1. monoclinic YSc3InN5 (Cm), +2.4% uniaxial strain along [010]: DFT (r2SCAN) hole mass (harmonic mean over directions) 0.608 m_e
2. trigonal NaLiSO (P3m1): AM05 hole mass (harmonic mean over directions) 1.136 m_e